uncovered, distorted (100) face of TaN in its cubic phase, surface Ta atom (bonded to 5 N, and to Br of the adsorbate; 0.5 Å below the adsorbate-free surface's top heavy atom) beside reacted HBr (split into Br (on Ta) and H (on Ta)), 0.65 nm⁻² coverage | PBEsol ΔSCF on r2SCAN+rVV10 geometries (remark: its lab check passed, but had no case like this; the thin slab distorts; the surface is metastable, as it has a lower form; the slab is probably too thin, so it may be 0.4 eV off; other products may be lower) | Ta 4f7/2 CLS relative to the substrate component -0.09 eV